DFT results

amorphous WO3, reaction W-O + H2S → W-SH + H-O of one molecule with one W-O bond, at one 1.93 Å bond picked as typical, with the attacked W bonded to 6 O, and the leaving O to 2 W at an angle of 109° to the bond / r2SCAN on r2SCAN+rVV10 geometries (remark: barely checked against measurements; a learned potential made the glass; its cells are open ones, with large voids; probably about 0.2 eV too low, to judge by coupled cluster on molecules; the search is unsure in glasses with a metal; the attacked bond doesn't fully break; a higher saddle may lie on the way) / energy of the activated complex relative to the free gas and the bare glass 0.97 eV / transition-state energy above the molecule's lowest state beside the bond 1.22 eV
organosilicate glass (SiCOH) in porous form (methyl:Si = 2:3, cell formula Si27C18O45H54), reaction Si-O + CH3OH → Si-OCH3 + H-O of one molecule with one Si-O bond, at one 1.63 Å bond in a bridge with Si–O–Si angle 138°, chosen for an energetically low product, nearest neighbours 3 O and 1 C for the attacked Si and 2 Si for the leaving O / r2SCAN on r2SCAN+rVV10 geometries (remark: barely checked against measurements; the glass is a bond-switching model; probably about 0.2 eV too low, to judge by coupled cluster on molecules; the highest of 2 saddles; a higher saddle may lie on the way) / energy of the activated complex relative to the free gas and the bare glass 1.33 eV / transition-state energy above the molecule's lowest state beside the bond 1.56 eV